thermal ALD of PtSi on Si-terminated PtSi(011) (axes b < a < c) from Pt(CH3)3Cp, then Si2Cl6, then H2, doses: 10 Pa for 2 s then 100 Pa for 10 s then 100 Pa for 10 s, with 5 s purges; a mean-field microkinetic model on RPBE//rev-vdW-DF2 (worse than guessing on published processes) (remark: this model missed its lab check; the model has no sink for the precursor's carbon, so any that stays limits growth; saturation is unsure, as dense layers rebuild the surface; no growth of PtSi; that may be false, as this functional puts deposition too far uphill); net Pt growth per cycle (400 °C): 0.00 atoms/nm²; net Si growth per cycle (400 °C): 0.00 atoms/nm²
gas-phase reaction AsH → As + H; a collision-limit estimate on ωB97M(2)//PBE0-D3(BJ) (remark: not checked against measurements); log10 of an upper bound on the high-pressure rate constant in s⁻¹ (200 °C): -15.0; log10 of an upper bound on the high-pressure rate constant in s⁻¹ (300 °C): -9.8; log10 of an upper bound on the high-pressure rate constant in s⁻¹ (400 °C): -6.1
bulk ZnO (P63mc) in which molybdenum occupies 2.78% of the zinc positions (impurity density 1.2×10²¹ cm⁻³), periodic array of neutral dopants, at the undoped r2SCAN lattice, site symmetry 3m, no spin-orbit coupling; r²SCAN (remark: not checked against measurements); mean energy of the third-lowest minority-spin Mo d level in the conduction band (above the valence band edge): 3.94 eV; bottom of the third-lowest minority-spin Mo d level in the conduction band (above the valence band edge): 3.71 eV; top of the third-lowest minority-spin Mo d level in the conduction band (above the valence band edge): 4.27 eV; filling of the third-lowest minority-spin Mo d level in the conduction band: 0.0 %; share on Mo of the third-lowest minority-spin Mo d level in the conduction band: 55 %
initially clean W(110) after adsorption of 1.2 F atoms per nm², reaction 1/2 F2(g) → F(surface), 0.85 nm² cell; rev-vdW-DF2//r2SCAN+rVV10 (remark: r2SCAN+rVV10 missed its lab check); mean reaction energy (from zero up to this coverage): -3.88 eV
H loss from SiHCl$_{3}$* to give SiCl$_{3}$* and H* on the Si-terminated (210) facet of HfSi (axis convention b < c < a); optB88-vdW//rev-vdW-DF2 (remark: the same calculation in rev-vdW-DF2 missed its lab check; it probably has a faster way to split); activation barrier from the adsorbed reactant: 0.01 eV; energy of the transition state relative to the gas-phase reactant: -1.67 eV
amorphous indium gallium oxide with an atomic In:Ga ratio of 2:1, O atom (bonded to 4 In at 2.12 to 2.33 Å), defect-free, quenched sample 1; r2SCAN with semicore states (remark: such values missed their lab check; a learned potential made the glass; the sign means little, as η is near 1); quadrupole coupling C_Q of ¹⁷O: -1.52 MHz
amorphous oxide with a metal composition of In:Ga:Zn = 5:1:6, O atom (bonded to 1 In, 1 Ga and 1 Zn at 1.84 to 2.05 Å), defect-free, quenched sample 3; LAK on r2SCAN geometries (remark: such values missed their lab check; a learned potential made the glass); quadrupole coupling C_Q of ¹⁷O: 4.33 MHz
gas-phase dissociative electron attachment e⁻ + TaCl5(SMe2) → TaCl5⁻ + Me2S; PBE0-D3(BJ)//ωB97X-D3(BJ) (remark: not checked against measurements); thermochemical threshold energy at 0 K: -1.52 eV